Calculations on Pb$_4$H$_6$Cl$_{10}$Si$_4$ (P$\bar{1}$) (-3.6% uniaxial strain along [100]) with LDA yield a CBM effective mass of 1.04 m₀. With r²SCAN, we obtain for ordered Cd$_{0.2}$Hg$_{0.4}$Zn$_{0.4}$S (R3m) a CBM effective mass of 0.11 m₀. Calculations on CsCdCoH$_6$ (P312) (at 6 GPa) with AM05 yield a CBM effective mass of 0.84 m₀. Calculations on indium digermanate (In$_2$Ge$_2$O$_7$) (C2/m) (at 9 GPa) with r²SCAN yield a CBM effective mass of 0.28 m₀. With r²SCAN, we obtain for MgCu2SiSe4 (Pmn21) (+1.5% biaxial strain in the (010) plane) a CBM effective mass of 0.16 m₀. Calculations on Sr$_2$IrH$_5$ (I4mm) with mBJ (remark: doubtful) yield a CBM effective mass of 1.21 m₀. Calculations on AsIn$_2$AlO$_6$ (R3) with AM05 yield a CBM effective mass of 1.53 m₀. With r²SCAN, we obtain for AgNaIn$_2$Se$_4$ (I$\bar{4}$2m) a CBM effective mass of 0.14 m₀. With LDA, we obtain for C$_{10}$H$_8$I$_2$N$_2$Pt (C2/c) (at 1 GPa) (remark: doubtful) a CBM effective mass of 2.30 m₀. Calculations on MgIn2Se2Te2 (C2) (-2.4% biaxial strain in the (001) plane) with OFR2 yield a CBM effective mass of 0.17 m₀. With SCAN, we obtain for AsSe (P21/c) (+2% uniaxial strain along [010]) a CBM effective mass of 0.60 m₀. Calculations on ZrMnO4 (P21/c) (on the lattice of TiMnO4) with PBEsol yield a CBM effective mass of 0.60 m₀. With HSE06, we obtain for Sn$_2$MgO$_3$ (Pmn2$_1$) (-1% biaxial strain in the (001) plane) a CBM effective mass of 0.44 m₀. With PBEsol, we obtain for Ga2Te5 (I4/m) (+3% uniaxial strain along [100]) a CBM effective mass of 0.16 m₀. With r²SCAN, we obtain for NaAlS$_2$ (R3m) a CBM effective mass of 0.45 m₀. With HSE06, we obtain for InGa$_2$Al$_3$As$_6$ (P3m1) (+1.6% uniaxial strain along [11-20]) a CBM effective mass of 0.17 m₀. Calculations on MgLa$_2$SiO$_6$ (R$\bar{3}$) (-3.6% biaxial strain in the (0001) plane, other dimensions held) with HSE06 yield a CBM effective mass of 0.49 m₀. Calculations on BaBiSe$_2$F (P4/nmm) (+1% uniaxial strain along [110]) with r²SCAN yield a CBM effective mass of 0.16 m₀. Calculations on Al3B2As4Sb (Cm) with r²SCAN yield a CBM effective mass of 0.33 m₀. Calculations on BaScO6I (P312) with PBEsol yield a CBM effective mass of 0.66 m₀. With LAK, we obtain for PbCoF$_4$ (C2/m) (remark: doubtful) a CBM effective mass of 2.31 m₀. Calculations on Au$_2$HgGeTe$_2$S$_2$ (C2) with r²SCAN yield a CBM effective mass of 0.25 m₀. With rVV10, we obtain for C5H6N2O5 (P-1) (+2.4% biaxial strain in the (001) plane, other dimensions held) (remark: doubtful) a CBM effective mass of 6.34 m₀. Calculations on Sr2CaNP (Imma) (on the lattice of Sr2CaNAs) with HSE06 yield a CBM effective mass of 0.24 m₀.